Formula; Space group; System; Method; Remark; Result
hydroxylated monoclinic ZrO2(-111), with 4.5 bridging OH per nm²; -; "C atom (bonded to 3 H and N; C-N 1.45 Å) of intact adsorbed Zr(NEtMe)4, coverage 0.75 per nm²"; PBEsol ΔSCF on r²SCAN+rVV10 geometries; "its lab check passed, but had no case like this; a bond of the surface opens"; C 1s binding energy (referenced to the vacuum level of the adsorbate-free surface, calibrated to one measured line) 290.42 eV
α-AlF₃(011̄2) with an added AlF₃ monomer; -; "ligand transfer F* + Al(CH3)3 → CH3* + AlF(CH3)2, which hands CH3 to the added Al atom (originally bonded to 5 F; already with 2 CH3 in place of as many F), in-plane supercell area: 1.92 nm2"; r²SCAN+rVV10; "other bonds change too; the saddle may be that of another motion"; "ΔZPE of activation from the adsorbed state -0.01 eV; ZPE(TS) − ZPE(separated reactants) 0.00 eV"
diamond-cubic germanium; Fd3̄m; (Oᵢ–V_Ge) defect complex, total magnetic moment 1 μB for q = -1 and 0 μB for q = -2; HISS; this method missed its lab check; "(−1/−2) charge transition level above the VBM 0.78 eV; (−1/−2) charge transition level below the CBM 0.28 eV"
the reaction HfH(cyclo[CCHCHCHCH])(NH)* → HfH(cyclo[CCHCHCHCH])* + NH* on Hf/N-terminated HfN(100); -; -; optB88-vdW//rev-vdW-DF2; the same calculation in rev-vdW-DF2 missed its lab check; barrier height from the adsorbed reactant to the transition state 2.24 eV
anatase (titanium dioxide); -; Mn_Ti center, 0 charge state, electron spin 3/2, approximately tetragonal (D2d) center; DD-PBE0 on HSE06 geometries; -; "integrated spin density summed over all Mn sites 2.83 electrons; integrated spin density summed over all O sites 0.10 electrons; integrated spin density summed over all Ti sites 0.06 electrons"
amorphous In-Ga-Zn oxide (In:Ga:Zn = 1:3:2); -; "Ga atom (bonded to 4 O; 3.16 Å from the defect) at an O vacancy holding one H (charge -1; as H on metal; the missing O was bonded to 2 Ga and 1 Zn; nearest metals Ga at 1.6 Å, Zn at 1.7 Å, Ga at 1.9 Å, Ga at 2.9 Å and Zn at 3.4 Å)"; HSE06 on r²SCAN geometries; "such values missed their lab check; a learned potential made the glass; it may ionize in a larger cell; metals trap two of the electrons, and in HSE06 such forms are almost never as stable as charge +1"; nuclear quadrupole coupling constant C_Q of ⁷¹Ga 8.9 MHz
a free-standing (110) film of 6 cation layers cut from rutile (P42/mnm) TiO2; -; 2×1 cell, bare, doped with 1 Ce for Ti per 38 Å² cell, dopants in the second cation layer; LDA on r²SCAN+rVV10 geometries; the same calculation in r2SCAN+rVV10 missed its lab check; segregation energy of cerium relative to the middle of the film, negative if favourable -0.070 eV per Ce
Rh(PF₃)₂ adsorbed on the Si-terminated (011) surface of MnP-type RhSi (axes b < a < c) with 12.6 Si per nm² adsorbed beforehand; -; periodic surface cell of 1.58 square nanometres; rev-vdW-DF2; the search may have missed a lower arrangement of the layer; "shortest interfacial Rh–Si bond, adsorbate Rh to surface Si 2.38 Å; d_max(Rh-P) within the adsorbate 2.24 Å; r(F–P) within the adsorbate 1.58 Å"
reaction Ir(EtCp)(chd)* → Ir(cyclo[C(CHCH3)CHCHCHCH])(chd)* + H* on Ir(111) precovered with 5.6 NH per nm²; -; 1.61 nm² cell, chd: 1,3-cyclohexadiene; optB88-vdW//rev-vdW-DF2; "the same calculation in rev-vdW-DF2 missed its lab check on clean surfaces' barriers; the barrier may be too high, as the path starts above the reactants' lowest state; counts from the reactant's rearranged layer; the top may be too high, as its layer is in a higher form than the reactant's; the search may have missed a lower arrangement of the layer"; transition-state level on the energy profile, with the gas-phase reactant as zero 0.53 eV
hydroxylated α-Al2O3(0001), with 15.3 bridging OH per nm²; -; "band of the bend of CH bonded to two C (mixed with the C-C stretch of CH bonded to two C; antisymmetric deformation of CH3 bonded to C; the highest in wavenumber of 7 such; one mode per cell) at the reacting site after the step O-H* + Hf(MeCp)2Me(OMe) → O-Hf(MeCp)2(OMe)* + CH4, 1.4 nm² cell"; PBEsol; "not checked against measurements; the product may have lower forms; rough, from few k-points"; in-plane infrared intensity Ix + Iy per cell 9.4 km/mol
bare Si(001) slab with the (2×1) reconstruction; -; "band of the rock of SnH2 bonded to Ge (mixed with the torsion of SnH2 bonded to Ge; one mode per cell) at the reacting site after the step SnH4(g) → SnH3* + H* (at neighbouring atoms of two dimers in one row (bare Si and bare Ge)), slab model with a cell area of 2.4 nm²"; rev-vdW-DF2; "not checked against measurements; the product may have lower forms"; IR intensity per cell from the dynamic dipole normal to the surface 0.0 km/mol
one Co atom adsorbed on the Ta(110) slab with an applied equibiaxial tensile strain of 1.5%; -; -; transition-state theory on PBEsol with r²SCAN+rVV10's prefactor; "not checked against measurements; functionals disagree on its spin"; "rate constant k_hop(25 °C) per path, easiest direction 140 s⁻¹; rate constant k_hop(100 °C) per path, easiest direction 16000 s⁻¹; rate constant k_hop(250 °C) per path, easiest direction 3.7e+06 s⁻¹; rate constant k_hop(400 °C) per path, easiest direction 7.4e+07 s⁻¹"
cubic TiCo; Pm3̄m; one C atom captured by the Co monovacancy, C coordination: 2 Co + 4 Ti, vacancy E_f included, reference states: C (diamond) and pure Co; r2SCAN; "not checked against measurements; run without spin, though r2SCAN and PBEsol would make the crystal ferromagnetic; a site further from the vacancy may bind it more"; solution energy E_sol excluding zero-point energy -0.37 eV
gaseous AlMe; -; name: methylaluminium; binary-encounter-Bethe (BEB) theory on G0W0 levels//ωB97X-D3(BJ); not checked against measurements; "ionization rate constant Kiz for Maxwellian electrons at Te = 2 eV 7.6e-16 m³/s; ionization rate constant Kiz for Maxwellian electrons at Te = 3 eV 4e-15 m³/s; ionization rate constant Kiz for Maxwellian electrons at Te = 5 eV 1.8e-14 m³/s; ionization rate constant Kiz for Maxwellian electrons at Te = 10 eV 7.1e-14 m³/s"
SiO₂/4H-SiC (polar faces); -; "Si atom (bonded to 3 C at 1.86 to 1.88 Å and 1 Si at 2.18 Å; bonded to the added Si; 1.4 Å into the 4H-SiC from the interface at the C face (000-1) of 4H-SiC) at Si on C's site (charge 0; 0.4 Å into the 4H-SiC from the interface at the C face (000-1) of 4H-SiC) in a stack"; HSE06 ΔSCF; "atoms' shifts narrowly missed their lab check; one small model of the interface; the frozen core made Si's shifts 12% too large in test molecules"; ΔBE (Si 2p, same atom, with defect minus without) -0.67 eV
tetragonal (P42/nmc) Hf0.25Zr0.75O2 with Si on 3.12% of the cation sites; -; stress-free, one quasi-random Zr24Hf7SiO64 cell; r²SCAN+rVV10; not checked against measurements; "smallest of the three pseudocubic lattice parameters 5.066 Å; second-longest pseudocubic lattice parameter 5.066 Å; longest pseudocubic axis 5.190 Å"